First-principles data

| formula | space group | system | method | remark | maximum zone-center phonon frequency (no LO-TO splitting) [1/cm] |
|---|---|---|---|---|---|
| Sr2CdO3 (strontium cadmium oxide) | Imm2 | under biaxial strain of +2.4% in the (001) plane, other dimensions fixed | SevenNet-l3i5 (machine-learned potential) | without LO-TO splitting | 405 |